| Formula | Space group | Functional | avg. distance from Zr to its 6 NNs [Å] |
|---|---|---|---|
| ZrTiS4 | Imma | r²SCAN | 2.557 |